- LaCu2 in I41/amd, (100) surface, 11.9 Å film: r2SCAN+SOC D(E) averaged from about 0.2 eV below to about 0.2 eV above E_F 0.574 states/eV per atom
- tetragonal BaIrPdIn2 in P4/nmm, (100) surface, 4.7 Å slab: PBEsol (remark: doubtful) D(E) averaged from about 0.2 eV below to about 0.2 eV above E_F 0.617 states/eV per atom
- tetragonal Pd5PtAl2 in I4/mmm: EAM (force field) B_0 157 GPa
- monoclinic Sc3Zn7Ga2 in C2/m, cadmium replacing gallium (Cd(Ga)), on 1 of 6 sublattice sites: vdW-DF2 D(E) averaged from about 0.4 eV below to about 0.4 eV above E_F 0.666 states/eV per atom
- tetragonal Pr2BiO2 in I4/mmm: r2SCAN D(E) averaged from about 0.2 eV below to about 0.2 eV above E_F 0.654 states/eV per atom, spin polarization ratio near the Fermi energy 76.92 %, max. atomic spin moment m_s 1.835 μ_B
- hcp Ba, (0001) surface, 3.6 Å slab: LDA E_surf 0.5 J m-2
- monoclinic Pb6S4SeTe in Cm: r2SCAN+rVV10 unit-cell edge length a 14.80 Å, b 4.215 Å, c-axis lattice parameter 12.80 Å
- monoclinic HfTiZr2O2 in Pm: HISS+SOC average volume per atom 15 Å³/atom
- rhombohedral HgZn4S2Te3 in R3m, neutral missing sulfur atom (V(S)) (site 1 of 2), 40 atoms/cell: HSE06 theoretical largest E_g near the Fermi energy 0.359 eV, theoretical energy gap between occupied and unoccupied states 0.359 eV, M_tot per cell 0.000 μ_B, max. atomic spin moment m_s 0.000 μ_B
- Sc3HfPd4 in R-3m, (11-20) surface, 4.6 Å film: SevenNet-0 (machine-learned potential) E_surf 1.1 J m-2
- HfTi2VSe8, iodine replacing selenium (I(Se)) (next to 1 Hf and 2 Ti) in a sheet, on 1 of 16 sublattice sites: HSE06 (remark: doubtful: this k-mesh is coarse for a metal) workfunction 6.2 eV
- hexagonal HfNbCSn in P63mc: HSE06 (remark: doubtful: it includes the strain energy of another functional's geometry) formation energy -0.7 eV atom⁻¹
- tetragonal Ba3Ti2O6 in I4/mmm: SevenNet-l3i5 (machine-learned potential) (remark: without LO-TO splitting) top zone-centre optical mode 526 cm^-1
- tetragonal Rb4KF5 in I4/mmm, (100) surface, 7.9 Å slab: r2SCAN E_surf 0.4 J m-2
- monoclinic Pb4SeTe3 in Pm, antimony replacing lead (Sb(Pb)) (site 3 of 4), on 1 of 16 sublattice sites: r2SCAN ΔE_sub 1.7 eV
- tetragonal Mo2Rh12SnGe in I4/mmm: PET-MAD-S 1.6 (machine-learned potential) formation energy -0.3 eV atom⁻¹
- CuHg2BSe4 in C2: PBEsol average volume per atom 22 Å³/atom
- Sr2Pt3AgGe4 in C222, In substituting for Ge (site 3 of 3), 1 in 12: r2SCAN unit-cell edge length a 6.351 Å, b 6.328 Å, c-axis lattice parameter 10.15 Å, mean dopant-site bond length (CN = 5) 2.766 Å, relative change in volume per atom 1.660 %
- MgZn2-type Mg2Eu: PBEsol D(E) averaged from about 0.4 eV below to about 0.4 eV above E_F 2.051 states/eV per atom, spin polarization ratio near the Fermi energy 65.00 %, max. atomic spin moment m_s 6.998 μ_B
- Sn3Ge4C in P3m1: MACE-MPA-0 (machine-learned potential) formation energy 0.3 eV atom⁻¹
- tetragonal SrMgAg5 in I-4m2, (100) surface, 3.6 Å slab: PBEsol E_surf 1.0 J m-2
- monoclinic SrTiF5 in C2/c, zirconium replacing titanium (Zr(Ti)), on 1 of 4 sublattice sites: r2SCAN unit-cell edge length a 6.816 Å, b 7.255 Å, c-axis lattice parameter 7.701 Å, mean dopant-site bond length (CN = 6) 2.024 Å, relative change in volume per atom 1.764 %
- SrMgIn3 in F222: r2SCAN+D3(BJ) average volume per atom 27 Å³/atom
- full-Heusler Co2FeAl, silver replacing cobalt (Ag(Co)), 25% Ag doping: PBEsol D(E) averaged from about 0.4 eV below to about 0.4 eV above E_F 0.721 states/eV per atom, spin polarization ratio near the Fermi energy -47.39 %, M_tot per cell 9.156 μ_B, max. atomic spin moment m_s 2.721 μ_B